Formula	Space group	Case	Functional	Remark	Result	experimental value
SrCuInSe3	No. 63	-	PET-OMat-S (machine-learned potential)	-	B_0 44 GPa	-
W6Ag	No. 148	(10-10)-oriented surface, 6.9-Å-thick slab	HISS	doubtful: it includes the strain energy of another functional's geometry	γ_surf 3.10 J m⁻²	-
scheelite-type zirconium silicate	-	Cu substituting for Zr, 1 in every 8 substituted	TM	-	computed largest energy gap near the Fermi level 3.256 eV; computed HOMO-LUMO gap 0.000 eV	undoped ZrSiO4 (body-centred tetragonal, I41/amd): band gap = 6.5 eV (approximate experimental value)
SnGeSi	No. 164	-	DFT (LDA)	-	DOS near E_F (about ±0.4 eV) 0.237 states/eV per atom	-
tantalum (Ta)	No. 229	(311)-oriented surface, 3.5-Å-thick slab	HSE12s	-	work function Φ 3.98 eV	Ta (A2, Im-3m): work function = 4.1 eV
BaRh2GaAs	No. 107	Bi substituting for As, 1 in every 5 substituted	hybrid DFT (HSE06)	doubtful: it includes the strain energy of another functional's geometry	energy of substitution 1.40 eV	-
Cd4AtCl7	No. 1	-	DFT (r2SCAN)	doubtful: the cell and its end members may not have kept one structure	E_mix (ref. CdAt2 and CdCl2, both I-42d) 6.421 meV per atom	-
TaPd6Cu5	No. 65	(010)-oriented surface, 17.6-Å-thick slab	DFT-PBEsol	-	work function Φ 4.73 eV	-
SrCuNiP2	No. 119	Ag substituting for Ni, 1 in every 5 substituted	mBEEF	doubtful: it includes the strain energy of another functional's geometry	energy of substitution 0.78 eV	-
NbSn2	No. 139	-	DFT (LDA)	-	DOS near E_F (about ±0.2 eV) 0.395 states/eV per atom; mean carrier speed at the Fermi energy 5.726 10⁵ m/s	-
Sn4AsSeS2	No. 10	I substituting for S (site 1 of 2), 1 in every 8 substituted	DFT (r2SCAN)	doubtful: the cells may differ in a second way, such as a distortion that only some of them made, so their differences needn't come from the stated change	a-axis lattice constant 7.354 Å; b-axis lattice constant 4.157 Å; cell parameter along the c axis 7.280 Å; volumetric strain based on volume per atom 5.785 %	-
Sc3AgAl3Ge2	No. 157	-	r²SCAN+SOC	-	DOS near E_F (about ±0.4 eV) 0.455 states/eV per atom	-
Al	I4/mmm	Bi substituting for Al, 1 in 36	rVV10	-	DOS near E_F (about ±0.4 eV) 0.406 states/eV per atom	-
BaSrZn2SiSn	P3m1	(11-20) surface, 4.4 Å film	MACE-MPA-0 (machine-learned potential)	-	γ_surf 0.67 J m⁻²	-
La4GeSb	P21/m	-	DFT-PBEsol	doubtful: it relaxed to a cell whose proportions differ from the given one's by over 8%	formation energy from the elements -0.73 eV per atom	-
WTi3C4	No. 139	(100)-oriented surface, 8.6-Å-thick slab	r²SCAN+SOC	-	DOS near E_F (about ±0.2 eV) 0.232 states/eV per atom	-